## NaAgCdSe2 (space group P3m1), (11-20) surface, 6.5 Å film
r2SCAN results
conduction band minimum below the vacuum level: 3.51 eV

## BaZrIr(100) slab (space group P4/nmm, #129), 7.0 Å film
HSE06 results
computed VBM–CBM gap: 0.00 eV

## Ba<sub>2</sub>CaRuO<sub>6</sub> (space group Fm-3m, #225)
LDA results
remark: not the ground state; doubtful
ΔE<sub>f</sub>: -2.72 eV per atom

## Ca<sub>2</sub>Au<sub>2</sub>Zn, (100) surface slab, about 11 Å thick (on the ordered crystal's own axes), with Ba for the outermost Ca
LDA results
remark: doubtful
density of states N(E) averaged over approximately E<sub>F</sub> ± 0.2 eV: 0.572 states/eV per atom